First-principles data

According to r2SCAN meta-GGA, Bi₃ScCr₂O₁₂ (C2/c, #15) has a computed bandgap of 2.07 eV.
According to r2SCAN meta-GGA, K₂AgGa₃F₁₂ (R3̄m, #166) has a 3p-projected electron count per K site in the occupied bands of 6.0, an occupied K 3p band center relative to the valence band maximum of -11.83 eV, a 4d-projected electron count per Ag site in the occupied bands of 10, an occupied Ag 4d band center relative to the valence band maximum of -0.47 eV, a 4s-projected electron count per Ga site in the occupied bands of 0.4 and an occupied Ga 4s band center relative to the valence band maximum of -7.58 eV.
According to r²SCAN+rVV10, C12H13BrO2 (C2) has a m_e* along b of 1.8 mₑ and a m_e* along a of 2.8 mₑ.
At the r2SCAN meta-GGA level, VNi9Si2 (P4/mmm) shows a bandwidth of hyperbolic dispersion of 0.00 eV and an avg. Im ε_inter for λ from 800 to 2500 nm of 58.
According to r2SCAN meta-GGA, BiTa(P₂O₇)₂ (P2₁/c, #14) has a mean atomic volume of 15.4 A^3/atom.
According to r2SCAN meta-GGA, YPdCu₂Ga₄ (R3̄m, #166) has a mean atomic volume of 16.4 A^3/atom.
According to r²SCAN+rVV10, C₁₃H₁₅N₃O₂S (P1̄, #2) has a stiffness coefficient c11 of 31.0 GPa, a stiffness coefficient c12 of 11.1 GPa, a stiffness coefficient c13 of 8.0 GPa, a stiffness coefficient c22 of 22.0 GPa, a stiffness coefficient c23 of 12.9 GPa and a stiffness coefficient c33 of 21.8 GPa.
According to r2SCAN meta-GGA, Y₂ScZr (Amm2, #38) has a 4d-projected electron count per Y site in the occupied bands of 2.1, a mean energy of the filled yttrium 4d states measured from the Fermi level of -0.95 eV, a 3d-projected electron count per Sc site in the occupied bands of 1.8, a mean energy of the filled scandium 3d states measured from the Fermi level of -0.76 eV, a 4d-projected electron count per Zr site in the occupied bands of 3.1 and a mean energy of the filled zirconium 4d states measured from the Fermi level of -0.87 eV.